Computed values

When acidic Hf–N hydrolysis of Hf(OH)3-NHHf(OH)3 (oxidized Hf nitride surface cluster) with H3O⁺(aq) (1 M etchant, +3 explicit H2O, hydrolytic cleavage) is calculated with PBE0-D3(BJ)/SMD//B3LYP-D4 (remark: this method missed its lab check; the vibrations don't confirm a saddle; includes the metal's uptake of water; the metal may hold too few waters; forms with a further bridge, which can be much lower, were left out), the G(TS) − ΣG(isolated reactants) for Hf–N bond cleavage at 25 °C is -114.4 kJ mol⁻¹.

We ran ωB97M-V/C-PCM//B3LYP-D4 on the Ge-Ge bond oxidation of GeH(GeH3)(SiH3)-GeH3 (SiGe cluster model) by peracetic acid in aqueous solution (3 additional explicit water molecules, 1 M etchant, single-step oxidation) (remark: this method missed its lab check; probably too high, as this functional overestimates saddles with a long O-O bond) and found that its Gibbs energy of the transition state relative to the separated reactants (2 Ge-O bonds form, Ge-Ge breaks, O-O breaks and H transfer, 25 °C) is 164.5 kJ mol⁻¹.